When sulfur on the Ni sublattice at the Σ3 (111)[1-10] symmetric tilt grain boundary in NiAl with the CsCl structure (solute coverage of 1.76 nm⁻²) is calculated with PBEsol + Landauer transport (remark: the same calculation in r2SCAN missed its lab check on pure metals' clean boundaries; may not be converged), the ΔγGB (specific resistance change from the clean GB) is 0.424 fΩ m², the ASR (area-specific resistance) is 1.10 fΩ m², the mean reflection coefficient for electrons is 54.4 % and the ballistic Landauer conductance per unit area is 0.4933 ×10¹⁵ S/m².

We ran hybrid DFT (HSE06) on an arsenic-for-oxygen substitution in HfZrO4 (HZO) in #4 (chemically ordered alloy, host site 2a with 2 Zr/1 Hf/1 O coordination, d_avg = 2.21 Å) (remark: a charge may not be stable; not checked against measurements) and found that its emission linewidth at 300 K for hole capture by the -1 charge state is 0.60 eV.